Calculated properties

1. Ba2AgAu4Si3 (space group P-4m2, No. 115): DFT-r2SCAN N_5d(E_F) of Ba in states/(eV·Ba atom) 0.44, N_4d(E_F) of Ag in states/(eV·Ag atom) 0.042, N_5d(E_F) of Au in states/(eV·Au atom) 0.12, N_3p(E_F) of Si in states/(eV·Si atom) 0.56